Calculations on orthorhombic Ba₂F₈La [Immm] with r²SCAN yield a R(450 nm) of 3 %, a R(550 nm) of 3 %, a R(633 nm) of 4 % and a R(650 nm) of 5 %.
With r²SCAN, we obtain for Nb2PtN [Cmcm] a R(450 nm) of 56 %, a R(550 nm) of 58 %, a R(633 nm) of 59 % and a R(650 nm) of 59 %.
With r²SCAN, we obtain for tetragonal B₂MgRu₂ [P4/mbm] a R(450 nm) of 40 %, a R(550 nm) of 52 %, a R(633 nm) of 55 % and a R(650 nm) of 56 %.
Calculations on BaSrCuGeSi2 [Fmmm] with r²SCAN yield a R(450 nm) of 40 %, a R(550 nm) of 42 %, a R(633 nm) of 40 % and a R(650 nm) of 40 %.